We ran DFT (r2SCAN) on the (100) facet of Nb-W-Mo compound NbW4Mo (#12) (7.8 Å film) and found that its average nearest-neighbor distance ⟨d_NN⟩ is 2.593 Å, its slab thickness between the outermost nuclei is 6.166 Å and its shortest interatomic distance is 2.547 Å.
When a thin film exposing the (100) face of Ca-Cu-Al compound CaCuAl (about 14 Å thick (on the ordered crystal's own axes), with Zn for the outermost Cu) is calculated with DFT-PBEsol, the average nearest-neighbor distance ⟨d_NN⟩ is 2.667 Å, the geometric thickness (center to center of the outermost atoms) is 13.54 Å and the separation between a replacement atom and the closest atom in the rest of the thin film is 2.461 Å.
When the (11-20) surface of MgBeZnTe3 (P3m1) (8.5 Å film) is calculated with hybrid DFT (HSE06), the average nearest-neighbor distance ⟨d_NN⟩ is 2.532 Å, the slab thickness between the outermost nuclei is 7.237 Å and the shortest interatomic distance is 2.380 Å.
When the (11-20) facet of francium zinc arsenide FrZnAs (#187) (10.6 Å film) is calculated with hybrid DFT (HSE06), the average nearest-neighbor distance ⟨d_NN⟩ is 2.798 Å, the slab thickness between the outermost nuclei is 9.925 Å and the shortest interatomic distance is 2.312 Å.
We ran DFT (r2SCAN) on the (100) facet of Ag-Cu compound Ag7Cu2 (#2) (9.3 Å film) and found that its average nearest-neighbor distance ⟨d_NN⟩ is 2.665 Å, its slab thickness between the outermost nuclei is 8.632 Å and its shortest interatomic distance is 2.595 Å.
We ran hybrid DFT (HSE06) on the (100) surface of BaBF5 (Pmn21) (7.4 Å film) and found that its average nearest-neighbor distance ⟨d_NN⟩ is 1.721 Å, its slab thickness between the outermost nuclei is 7.554 Å and its shortest interatomic distance is 1.352 Å.
When the (100) facet of Cl2Cs2F4Rh (#139) (6.9 Å film) is calculated with hybrid DFT (HSE06), the average nearest-neighbor distance ⟨d_NN⟩ is 2.296 Å, the slab thickness between the outermost nuclei is 5.962 Å and the shortest interatomic distance is 1.885 Å.
When a thin film exposing the (100) face of Mn-Au compound MnAu3 (about 8 Å thick, with Ag for the outermost Au) is calculated with DFT-PBEsol, the average nearest-neighbor distance ⟨d_NN⟩ is 2.765 Å, the geometric thickness (center to center of the outermost atoms) is 6.067 Å and the separation between a replacement atom and the closest atom in the rest of the thin film is 2.816 Å.
When the (001) facet of niobium gallium carbide Nb3Ga2C (#213) (5.3 Å film) is calculated with DFT (r2SCAN), the average nearest-neighbor distance ⟨d_NN⟩ is 2.268 Å, the slab thickness between the outermost nuclei is 4.498 Å and the shortest interatomic distance is 1.986 Å.
When the (100) surface of Nb2Te3 (C2/m) (18.6 Å film) is calculated with DFT-PBEsol, the average nearest-neighbor distance ⟨d_NN⟩ is 2.764 Å, the slab thickness between the outermost nuclei is 16.46 Å and the shortest interatomic distance is 2.688 Å.
We ran DFT (r2SCAN) on the (010) facet of tungsten indium oxide WInO4 (#65) (14.1 Å film) and found that its average nearest-neighbor distance ⟨d_NN⟩ is 1.985 Å, its slab thickness between the outermost nuclei is 13.27 Å and its shortest interatomic distance is 1.898 Å.
We ran DFT (r2SCAN) on the (101) facet of Ca-La-Pd compound CaLa2Pd2 (#127) (12.7 Å film) and found that its average nearest-neighbor distance ⟨d_NN⟩ is 2.906 Å, its slab thickness between the outermost nuclei is 11.67 Å and its shortest interatomic distance is 2.775 Å.
When a two-dimensional (2D) nanosheet of Hf2Se2Te4Ti (#12) (2 layers) is calculated with r²SCAN+D3(BJ), the average nearest-neighbor distance ⟨d_NN⟩ is 2.707 Å, the geometric thickness (center to center of the outermost atoms) is 10.33 Å and the mean layer spacing is 6.697 Å.
We ran DFT (r2SCAN) on the (001) facet of Y-Co-Al compound YCoAl2 (#63) (7.0 Å film) and found that its average nearest-neighbor distance ⟨d_NN⟩ is 2.470 Å, its slab thickness between the outermost nuclei is 5.908 Å and its shortest interatomic distance is 2.352 Å.
We ran DFT (r2SCAN) on the (110) facet of Zr-Ti-Zn compound Zr3Ti2Zn (#123) (4.3 Å film) and found that its average nearest-neighbor distance ⟨d_NN⟩ is 2.779 Å, its slab thickness between the outermost nuclei is 2.168 Å and its shortest interatomic distance is 2.752 Å.
We ran hybrid DFT (HSE06) on the (100) facet of ordered CdS0.4Se0.6 (#44) (4.2 Å film) and found that its average nearest-neighbor distance ⟨d_NN⟩ is 2.513 Å, its slab thickness between the outermost nuclei is 2.755 Å and its shortest interatomic distance is 2.462 Å.
When a thin film exposing the (110) face of Ca-La compound CaLa (about 10 Å thick ({100} on the underlying cubic axes), with Li for the outermost Ca) is calculated with DFT-PBEsol, the average nearest-neighbor distance ⟨d_NN⟩ is 3.486 Å, the geometric thickness (center to center of the outermost atoms) is 7.376 Å and the separation between a replacement atom and the closest atom in the rest of the thin film is 3.502 Å.
We ran DFT (r2SCAN) on the (10-10) surface of Ti2Co3Ge (P63/mmc) (4.2 Å film) and found that its average nearest-neighbor distance ⟨d_NN⟩ is 2.370 Å, its slab thickness between the outermost nuclei is 3.085 Å and its shortest interatomic distance is 2.237 Å.
We ran DFT (r2SCAN) on the (100) facet of Ru-Ir-Cu-Al compound RuIr2Cu2Al4 (#119) (8.1 Å film) and found that its average nearest-neighbor distance ⟨d_NN⟩ is 2.454 Å, its slab thickness between the outermost nuclei is 7.703 Å and its shortest interatomic distance is 2.374 Å.
We ran DFT (r2SCAN) on the (11-20) facet of Co-Pt-Ni compound CoPt2Ni (#166) (6.7 Å film) and found that its average nearest-neighbor distance ⟨d_NN⟩ is 2.527 Å, its slab thickness between the outermost nuclei is 5.301 Å and its shortest interatomic distance is 2.385 Å.
We ran DFT-PBEsol on a thin film exposing the (110) face of La-Y-Rh-Cu compound LaYRhCu (about 10 Å thick, with Pr for the outermost La) and found that its average nearest-neighbor distance ⟨d_NN⟩ is 2.757 Å, its geometric thickness (center to center of the outermost atoms) is 7.827 Å and its separation between a replacement atom and the closest atom in the rest of the thin film is 2.784 Å.
We ran DFT (r2SCAN) on the (110) surface of Pd5Ag3 (Fmmm) (4.5 Å film) and found that its average nearest-neighbor distance ⟨d_NN⟩ is 2.734 Å, its slab thickness between the outermost nuclei is 2.611 Å and its shortest interatomic distance is 2.693 Å.
When the (110) facet of Nb-Mn-Pd compound Nb2MnPd (#123) (6.1 Å film) is calculated with DFT (r2SCAN), the average nearest-neighbor distance ⟨d_NN⟩ is 2.579 Å, the slab thickness between the outermost nuclei is 4.084 Å and the shortest interatomic distance is 2.499 Å.
We ran DFT (r2SCAN) on the (010) facet of Ca-Pd-Ag compound Ca6Pd5Ag (#65) (14.9 Å film) and found that its average nearest-neighbor distance ⟨d_NN⟩ is 2.953 Å, its slab thickness between the outermost nuclei is 12.83 Å and its shortest interatomic distance is 2.870 Å.